1. ZrSiO4 [I41/amd, No. 141], point defect Ta_Zr: r²SCAN minimum Ta–O interatomic distance in charge state 0 2.13 angstrom, displacement of Ta from the lattice site in charge state 0 0.00 angstrom